{"compound": "Y2MgIr3Si4", "space_group": "P-4m2", "method": "r2SCAN", "unscreened Drude plasma energy [eV]": 4.36, "smallest principal value of unscreened ħω_p [eV]": 2.80, "lowest bulk plasmon energy [eV]": 18.22, "plasmonic quality factor −ε_1/ε_2 at 633 nm": 0.35, "solar-weighted absorptance of an optically thick sample [%]": 41, "luminous transmittance T_lum for a 10 nm thin film [%]": 37}